Calculated properties

According to binary-encounter-Bethe (BEB) theory on G0W0 levels//ωB97X-D3(BJ), gaseous InMePh (name: methyl(phenyl)indium) (remark: not checked against measurements) has a total cross section for ionization by electron impact at 50 eV of 21.7 Å², a total cross section for ionization by electron impact at 70 eV of 22.6 Å², a total cross section for ionization by electron impact at 100 eV of 21.8 Å², a total cross section for ionization by electron impact at 200 eV of 17.2 Å², a total cross section for ionization by electron impact at 500 eV of 10.2 Å² and a total cross section for ionization by electron impact at 1000 eV of 6.18 Å².
According to binary-encounter-Bethe (BEB) theory on G0W0 levels//ωB97X-D3(BJ), gaseous AlMe2(OH2) (name: aquadimethylaluminium) (remark: not checked against measurements) has a total cross section for ionization by electron impact at 50 eV of 13.1 Å², a total cross section for ionization by electron impact at 70 eV of 13.3 Å², a total cross section for ionization by electron impact at 100 eV of 12.6 Å², a total cross section for ionization by electron impact at 200 eV of 9.66 Å², a total cross section for ionization by electron impact at 500 eV of 5.53 Å² and a total cross section for ionization by electron impact at 1000 eV of 3.32 Å².
According to binary-encounter-Bethe (BEB) theory on G0W0 levels//ωB97X-D3(BJ), gaseous Al(PH3) (name: (phosphine)aluminium) (remark: not checked against measurements) has a total cross section for ionization by electron impact at 50 eV of 10.6 Å², a total cross section for ionization by electron impact at 70 eV of 9.99 Å², a total cross section for ionization by electron impact at 100 eV of 8.84 Å², a total cross section for ionization by electron impact at 200 eV of 6.16 Å², a total cross section for ionization by electron impact at 500 eV of 3.28 Å² and a total cross section for ionization by electron impact at 1000 eV of 1.91 Å².
According to binary-encounter-Bethe (BEB) theory on G0W0 levels//ωB97X-D3(BJ), gaseous Rh(CO)(N2) (name: carbonyl(dinitrogen)rhodium) (remark: not checked against measurements) has a total cross section for ionization by electron impact at 50 eV of 12.1 Å², a total cross section for ionization by electron impact at 70 eV of 12.9 Å², a total cross section for ionization by electron impact at 100 eV of 12.9 Å², a total cross section for ionization by electron impact at 200 eV of 10.8 Å², a total cross section for ionization by electron impact at 500 eV of 6.60 Å² and a total cross section for ionization by electron impact at 1000 eV of 4.07 Å².
According to binary-encounter-Bethe (BEB) theory on G0W0 levels//ωB97X-D3(BJ), gaseous MgCl(NiPr2) (name: chloro(diisopropylamido)magnesium) (remark: not checked against measurements) has a total cross section for ionization by electron impact at 50 eV of 25.2 Å², a total cross section for ionization by electron impact at 70 eV of 26.3 Å², a total cross section for ionization by electron impact at 100 eV of 25.2 Å², a total cross section for ionization by electron impact at 200 eV of 19.6 Å², a total cross section for ionization by electron impact at 500 eV of 11.3 Å² and a total cross section for ionization by electron impact at 1000 eV of 6.80 Å².
At the binary-encounter-Bethe (BEB) theory on Hartree-Fock orbitals with an ωB97M-V threshold level, gaseous W(CO)4(NCMe) (name: (acetonitrile)tetracarbonyltungsten) (remark: not checked against measurements) shows a total cross section for ionization by electron impact at 50 eV of 18.7 Å², a total cross section for ionization by electron impact at 70 eV of 20.6 Å², a total cross section for ionization by electron impact at 100 eV of 20.7 Å², a total cross section for ionization by electron impact at 200 eV of 17.3 Å², a total cross section for ionization by electron impact at 500 eV of 10.6 Å² and a total cross section for ionization by electron impact at 1000 eV of 6.57 Å².
According to binary-encounter-Bethe (BEB) theory on G0W0 levels//ωB97X-D3(BJ), gaseous Co(CO)2(NO)(PH3) (name: dicarbonyl(nitrosyl)(phosphine)cobalt) (remark: not checked against measurements; spin-contaminated) has a total cross section for ionization by electron impact at 50 eV of 15.9 Å², a total cross section for ionization by electron impact at 70 eV of 17.5 Å², a total cross section for ionization by electron impact at 100 eV of 17.8 Å², a total cross section for ionization by electron impact at 200 eV of 15.4 Å², a total cross section for ionization by electron impact at 500 eV of 9.83 Å² and a total cross section for ionization by electron impact at 1000 eV of 6.18 Å².
At the binary-encounter-Bethe (BEB) theory on G0W0 levels//ωB97X-D3(BJ) level, gaseous GaHMe (name: hydrido(methyl)gallium) (remark: not checked against measurements) shows a total cross section for ionization by electron impact at 50 eV of 7.13 Å², a total cross section for ionization by electron impact at 70 eV of 7.35 Å², a total cross section for ionization by electron impact at 100 eV of 7.04 Å², a total cross section for ionization by electron impact at 200 eV of 5.62 Å², a total cross section for ionization by electron impact at 500 eV of 3.47 Å² and a total cross section for ionization by electron impact at 1000 eV of 2.19 Å².
According to binary-encounter-Bethe (BEB) theory on G0W0 levels//ωB97X-D3(BJ), gaseous Mo(vtms)(CO)5 (name: pentacarbonyl(vinyltrimethylsilane)molybdenum) (remark: not checked against measurements) has a total cross section for ionization by electron impact at 50 eV of 36.8 Å², a total cross section for ionization by electron impact at 70 eV of 39.4 Å², a total cross section for ionization by electron impact at 100 eV of 38.7 Å², a total cross section for ionization by electron impact at 200 eV of 31.4 Å², a total cross section for ionization by electron impact at 500 eV of 18.7 Å² and a total cross section for ionization by electron impact at 1000 eV of 11.4 Å².
At the binary-encounter-Bethe (BEB) theory on G0W0 levels//ωB97X-D3(BJ) level, gaseous PbH (name: lead monohydride) (remark: not checked against measurements; too low, as an outer core shell is left out) shows a total cross section for ionization by electron impact at 50 eV of 5.97 Å², a total cross section for ionization by electron impact at 70 eV of 5.54 Å², a total cross section for ionization by electron impact at 100 eV of 4.83 Å², a total cross section for ionization by electron impact at 200 eV of 3.29 Å², a total cross section for ionization by electron impact at 500 eV of 1.73 Å² and a total cross section for ionization by electron impact at 1000 eV of 0.998 Å².
At the binary-encounter-Bethe (BEB) theory on Hartree-Fock orbitals with an ωB97M-V threshold level, gaseous SbMe2(NiPr2) (name: (diisopropylamido)dimethylantimony) (remark: not checked against measurements) shows a total cross section for ionization by electron impact at 50 eV of 27.4 Å², a total cross section for ionization by electron impact at 70 eV of 28.8 Å², a total cross section for ionization by electron impact at 100 eV of 27.7 Å², a total cross section for ionization by electron impact at 200 eV of 21.7 Å², a total cross section for ionization by electron impact at 500 eV of 12.6 Å² and a total cross section for ionization by electron impact at 1000 eV of 7.57 Å².
At the binary-encounter-Bethe (BEB) theory on G0W0 levels//ωB97X-D3(BJ) level, gaseous MoCp2Cl2 (name: dichlorobis(cyclopentadienyl)molybdenum) (remark: not checked against measurements) shows a total cross section for ionization by electron impact at 50 eV of 36.8 Å², a total cross section for ionization by electron impact at 70 eV of 38.1 Å², a total cross section for ionization by electron impact at 100 eV of 36.5 Å², a total cross section for ionization by electron impact at 200 eV of 28.3 Å², a total cross section for ionization by electron impact at 500 eV of 16.4 Å² and a total cross section for ionization by electron impact at 1000 eV of 9.85 Å².